Simulation summary

TiReS4 (P-3m1) by PET-OMat-S (machine-learned potential) (remark: doubtful: it includes the strain energy of another functional's geometry) => formation energy -0.71 eV per atom
C7H10Se5 (P1) by rVV10 => formation energy 0.09 eV per atom
BaLaMn2S5 (P4/mmm) by vdW-DF-cx (remark: doubtful: it includes the strain energy of another functional's geometry) => formation energy -1.57 eV per atom
Na2CuSbS4 (Amm2) by MACE-MPA-0 (machine-learned potential) (remark: doubtful: it relaxed to a cell whose proportions differ from the given one's by over 8%) => formation energy -0.42 eV per atom
Cs3RbNa2BiAs (P3m1) by GGA-PBEsol => formation energy -0.35 eV per atom
Zr4Te3SeH4I4 (R3m) by SCAN+rVV10 (remark: doubtful: it includes the strain energy of another functional's geometry) => formation energy -1.06 eV per atom
TlInCuCl2Br2 (Cmmm) by PET-MAD-S 1.6 (machine-learned potential) => formation energy -0.86 eV per atom
KAgHgS2 (P1) by GGA-PBEsol => formation energy -0.48 eV per atom
MoFe3 (Pmmn) by SevenNet-0 (machine-learned potential) => formation energy -0.03 eV per atom
Ru2CoPt4Ti (P4/mmm) by r²SCAN (remark: not the ground state) => formation energy -0.39 eV per atom
Y3Rh2LiIn3 (P-62m) by r²SCAN => formation energy -0.74 eV per atom
NbCu7 (Fm-3m) by r²SCAN => formation energy 0.23 eV per atom
Pb4PSbBr2 (P2/m) by r²SCAN => formation energy -0.49 eV per atom
SbAs3Te6 (P21/m) by r²SCAN => formation energy -0.01 eV per atom
SrCa2Sc4O9 (R32) by r²SCAN => formation energy -3.58 eV per atom
Sr3Al2Sn4 (C2/m) by DFT-LDA => formation energy -0.59 eV per atom